DFT results

Formula	Space group	Functional	Highest long-lived on-site d-electron moment in the paramagnetic (PM) phase [Bohr magnetons]	Maximum short-time (τ = 0) d-shell moment [Bohr magnetons]	Effective mass enhancement
Zr3TiO	Pm-3m	PBEsol+DMFT	0.263	1.660	1.125
orthorhombic WRuIrCo	Pmmm	PBEsol+DMFT	0.124	1.519	1.200